Calculated properties

crystal	theory	remark	result
the reaction SiH2Cl* → SiH2* + Cl* on Si-terminated NbSi2(10-12)	optB88-vdW//rev-vdW-DF2	the same calculation in rev-vdW-DF2 missed its lab check	forward activation barrier from the adsorbed reactant 0.14 eV
H atom transfer from adsorbed CH2CHNH2 to the Si-terminated NiSi2(111) surface, leaving CHCHNH2*	rev-vdW-DF2	this method missed its lab check	forward activation barrier from the adsorbed reactant 1.25 eV; saddle-point energy with respect to the gaseous reactant 0.17 eV
H atom transfer from adsorbed Si3H8 to the Si-terminated Mo3Si(110) surface, leaving SiH3SiH2SiH2*	RPBE//rev-vdW-DF2	it probably has a faster way to split	forward activation barrier from the adsorbed reactant 0.17 eV; saddle-point energy with respect to the gaseous reactant -0.78 eV
dissociation of adsorbed CHNHC into adsorbed CHNC and H on Ir(111)	r2SCAN+rVV10//rev-vdW-DF2	the same calculation in rev-vdW-DF2 missed its lab check	forward activation barrier from the adsorbed reactant 1.34 eV
Al(C2H5)Cl2 dissociation into AlCl2 and C2H5 on the Al-terminated (110) surface of γ-TiAl	RPBE//rev-vdW-DF2	only an estimate, as no saddle converged	forward activation barrier from the adsorbed reactant 0.46 eV; saddle-point energy with respect to the gaseous reactant -0.50 eV
the reaction Al(CH3CH(CH2)CH3)F* → AlF* + CH3CH(CH2)CH3* on Al/Rh-terminated RhAl(110)	r2SCAN+rVV10//rev-vdW-DF2	the same calculation in rev-vdW-DF2 missed its lab check	forward activation barrier from the adsorbed reactant 0.43 eV
dissociation of adsorbed Al(CH3CH(CH2)CH3)2Cl into adsorbed Al(CH3CH(CH2)CH3)Cl and CH3CH(CH2)CH3 on Al-terminated Al3Ti(110)	rev-vdW-DF2	this method missed its lab check; the saddle has no imaginary mode on a rigid slab	forward activation barrier from the adsorbed reactant 0.15 eV; saddle-point energy with respect to the gaseous reactant -1.32 eV
the reaction CCHCHCCHCC* → CHCHC* + CCHCC* on Ru(10-15)	r2SCAN+rVV10//rev-vdW-DF2	the same calculation in rev-vdW-DF2 missed its lab check	forward activation barrier from the adsorbed reactant 1.27 eV